{"compound": "Os4SmB4", "space_group": "P42/n", "method": "r2SCAN", "mean Bader atomic volume of samarium [Å^3]": 17.1, "mean Bader atomic volume of osmium [Å^3]": 16.4, "mean Bader atomic volume of boron [Å^3]": 7.9}
{"compound": "L10 GaMn", "method": "r2SCAN", "interband contribution to ε2 at 0.5 eV": 38, "interband contribution to ε2 at 0.75 eV": 50, "interband contribution to ε2 at 1 eV": 39, "interband contribution to ε2 at 1.25 eV": 28, "interband contribution to ε2 at 1.5 eV": 21, "interband contribution to ε2 at 2 eV": 17}
{"compound": "dimolybdenum carbide (Mo2C)", "space_group": "R-3m", "method": "r2SCAN", "Fermi-level density of states [per eV per atom]": 0.49}
{"compound": "ScLaS2", "space_group": "R3m", "method": "r2SCAN", "number of 5d electrons per lanthanum atom in filled states": 2.2, "number of 4f electrons per lanthanum atom in filled states": 0.2, "DOS-weighted average of E − EF over occupied La 4f states [eV]": -2.86, "number of 3d electrons per scandium atom in filled states": 1.8, "DOS-weighted average of E − EF over occupied Sc 3d states [eV]": -3.59, "number of 3p electrons per sulfur atom in filled states": 4.6}